First-principles data

Compound & Case & Functional & Remark & Core-level Zn 2p binding-energy shift (relative to its element's mean in the defect-free film) [eV] \\
\hline
InGaZnO$_4$ (amorphous, quench rate = 3 K/ps) & Zn atom (with a share of the trapped electrons; neighbours O at 1.89 and 1.95 Å; nearest metal Ga at 2.34 Å; 2.74 Å from the defect) at interstitial H (charge -1; as a hydroxyl; nearest metals Ga at 2.4 Å, Zn at 2.5 Å, Ga at 2.5 Å, Zn at 2.7 Å and Zn at 2.8 Å) & r2SCAN ΔSCF & not checked against measurements; a learned potential made the glass; it may ionize in a larger cell; metals trap two of the electrons, and in HSE06 such forms are almost never as stable as charge +1; includes a lasting rearrangement of the glass; without the cell's charged background, about 0.2 eV higher per unit of positive charge & -0.18 \\